B2 TiRu [Pm-3m], -4.5% uniaxial strain along [111], other dimensions held by WC -> calculated E_g 0.00 eV [observed: unstrained TiRu (B2, Pm-3m): band gap 0 eV (a metal, no gap)]
L12 Pt3Ga by HISS -> calculated E_g 0.00 eV
Cu2CrS4 [I-42m], 2 GPa by r2SCAN+rVV10 -> calculated E_g 0.42 eV
SnSi2 [P3m1], +1.2% biaxial strain in the (0001) plane by HSE06 hybrid DFT -> calculated E_g 0.59 eV
FePt2Ni [P4/mmm], -1.5% uniaxial strain parallel to [001] by HSE06 hybrid DFT -> calculated E_g 0.00 eV
Rb2CdF4 [I4/mmm], +1.6% (001) biaxial strain by WC -> calculated E_g 3.92 eV
Na3Sr3Zn3BiAs2 [Imm2] by r2SCAN+D4 -> calculated E_g 0.48 eV
Pb3SSe2 [I4/mmm] by GW (G0W0@r2SCAN) -> calculated E_g 0.75 eV
Ta2O5 [Cmmm], at 6 GPa by optPBE-vdW -> calculated E_g 2.25 eV [observed: Ta2O5 (phase not stated) at ambient pressure: band gap 3.9 eV]
Ag2VPO6 [C2/m], -2% biaxial strain in the (010) plane by r2SCAN meta-GGA -> calculated E_g 1.85 eV
PdCu4In [Cmmm] by HSE06 hybrid DFT -> calculated E_g 0.00 eV
stannite Cu2CdGeTe4 by r2SCAN meta-GGA -> calculated E_g 0.15 eV
SiC [P3m1], -1.5% biaxial strain in the (11-20) plane by r2SCAN meta-GGA -> calculated E_g 1.94 eV [observed: unstrained SiC (6H, P63mc): band gap 3.02 eV]
GeBi2STe3 [R3m] by HISS+SOC (remark: doubtful: the gap is so narrow that the bands may be crossed or inverted) -> calculated E_g 0.04 eV
Fe9ZnCd2 [Cmmm] by HSE06 hybrid DFT -> calculated E_g 0.00 eV
Mg2Cd2HgTe5 [Imm2], -1.6% (100) biaxial strain by OFR2 -> calculated E_g 1.14 eV